First-principles data

Al2 As5 Ga1 In2 (Cm) was studied in DFT (PBE), where its ΔE_f equals -0.35 eV per atom.
disilver sulfide (Pn-3m) was studied in HSEsol, where its calculated electronic band gap equals 2.53 eV. In the lab, Ag2S (P21/c) shows a band gap of 1.1 eV (approximate value).
Neutral Va_Fe in marcasite-type iron diphosphide (24-atom cell, P-rich) was studied in DFT (r2SCAN), where its ΔE_f equals 2.30 eV.
Within PET-MAD-S 1.6 (machine-learned potential), Nb1 Si4 Ti1 (Amm2) is found to have a bulk elastic modulus of 140 GPa.